DFT results

We ran r²SCAN on HfRu₃B in No. 221 and found that its density is 11.97 g/cm³, its energy above competing phases is 22 meV/atom, its cohesive energy is 6.81 eV/atom and its states at Fermi level is 0.40 per eV per atom.

When Hf3GeN2 in P63/mmc is calculated with r²SCAN, the density is 12.68 g/cm³, the energy above competing phases is 96 meV/atom, the cohesive energy is 6.89 eV/atom and the states at Fermi level is 0.28 per eV per atom.

We ran r2SCAN+rVV10 on ZrMoN in No. 129 and found that its density is 8.33 g/cm³, its energy above competing phases is 30 meV/atom, its cohesive energy is 6.92 eV/atom and its states at Fermi level is 0.39 per eV per atom.

When Bi₂In₂Te₅ in No. 164 is calculated with vdW-DF-cx, the density is 7.44 g/cm³, the energy above competing phases is 50 meV/atom and the states at Fermi level is 0.46 per eV per atom.

When Mg6PdIn3 in P4/mmm is calculated with r²SCAN, the density is 4.68 g/cm³, the energy above competing phases is 38 meV/atom, the cohesive energy is 2.38 eV/atom and the states at Fermi level is 0.32 per eV per atom.

We ran r²SCAN on Cu₃Al₂₀S₃₂ in No. 215 (NM calculation) and found that its density is 2.97 g/cm³, its cohesive energy is 4.41 eV/atom and its states at Fermi level is 0.322 per eV per atom.

When Nd5AlSe4 in I4/m is calculated with r2SCAN+rVV10, the density is 6.52 g/cm³, the energy above competing phases is 2 meV/atom and the states at Fermi level is 0.34 per eV per atom.

When W₂OsB₂ in No. 58 is calculated with r²SCAN, the density is 17.25 g/cm³, the energy above competing phases is 35 meV/atom, the cohesive energy is 7.56 eV/atom and the states at Fermi level is 0.48 per eV per atom.

When CaGa₂ in No. 194 is calculated with GGA-PBEsol, the density is 4.87 g/cm³, the energy above competing phases is -33 meV/atom and the states at Fermi level is 0.13 per eV per atom.

We ran r²SCAN on SrZnIn₃ in No. 107 and found that its density is 6.38 g/cm³, its energy above competing phases is -11 meV/atom, its cohesive energy is 2.51 eV/atom and its states at Fermi level is 0.24 per eV per atom.

When AlTiN2 in P4/mmm is calculated with r²SCAN, the density is 4.74 g/cm³, the energy above competing phases is 267 meV/atom, the cohesive energy is 5.98 eV/atom and the states at Fermi level is 0.25 per eV per atom.

When Mg₃Te₂Se in No. 36 is calculated with r2SCAN+rVV10, the density is 3.67 g/cm³, the energy above competing phases is 13 meV/atom and the cohesive energy is 3.36 eV/atom.